We ran r²SCAN on orthorhombic RuIr3O8 (Immm, #71) and found that its ratio of the second-largest to the largest principal plasma energy is 0.92, its solar-weighted absorptance of a planar surface is 59 %, its luminous transmittance in daylight (10 nm film) is 75 %, its plasmonic quality factor −ε_1/ε_2 at 633 nm is 0.29, its optical reflectivity at a wavelength of 633 nm is 35 % and its reflectance difference between polarizations at 633 nm is 24 points.
We ran HSE on CaAsP2 (P-1) and found that its theoretical band gap E_g is 0.00 eV.
When rhombohedral Cu2SnSe2Br2 (R-3m, #166) is calculated with r²SCAN, the shear modulus μ is 10 GPa and the Young's modulus is 26 GPa.
We ran r²SCAN on rhombohedral sodium indate (R-3m, #166) and found that its average volume per atom is 12.4 Å³ per atom.
We ran r²SCAN on orthorhombic Ag2CdSnSe4 (Pmn2_1, #31) and found that its lattice thermal conductivity along the a axis at 300 K from the Boltzmann transport equation with r2SCAN is 0.68 W m⁻¹ K⁻¹, its κ_ph(300 K) parallel to b from the Peierls–Boltzmann equation at the r²SCAN level is 0.46 W m⁻¹ K⁻¹, its c-axis lattice thermal conductivity at 300 K from the Boltzmann transport equation with r2SCAN is 0.64 W m⁻¹ K⁻¹, its Λ_50 at 300 K (phonon BTE, r2SCAN) is 16.5 nm, its isotopically pure average lattice thermal conductivity at 300 K (r2SCAN, BTE) is 0.60 W m⁻¹ K⁻¹ and its four-phonon contribution to the total scattering rate of heat-carrying phonons at 300 K (BTE, r2SCAN) is 35.5 %.
When ZnAl2GeN4 (I-4) is calculated with r²SCAN, the average volume per atom is 10.8 Å³ per atom.
When HfZrO4 (I-4m2) is calculated with DD-r²SCANH with spin-orbit coupling, the bandgap difference (lowest direct − fundamental, DD-r2SCANH) is 0.23 eV.
We ran HSE06 with spin-orbit coupling where it matters, averaged at 300 K, over all directions on tetragonal indium monosulfide (I4/mcm, #140) (carriers: holes) and found that its average effective mass of holes with the HSE06 hybrid functional is 0.48 mₑ.
We ran r²SCAN on hexagonal Hf3Cu4Si2(20-21) (P-62m, #189) and found that its vacuum work function is 4.15 eV.
We ran r²SCAN on monoclinic Mg2HfZr3N6 (C2, #5) and found that its magnetic moment is 0.00 μ_B/atom.
We ran r²SCAN with independent particles and HSEsol's gap, at long wavelengths on orthorhombic Ga3AsP3H3 (Cmc2_1, #36) (gap: own, wavelength: 589, thickness: 500) and found that its index of refraction n(λ → ∞) at the independent-particle level is 2.77 and its independent-particle birefringence Δn in the long-wavelength limit is 0.009.
When rhombohedral HgZnSeS (R3m, #160) is calculated with HSE06+D3, the magnetic moment is 0.00 μ_B/atom.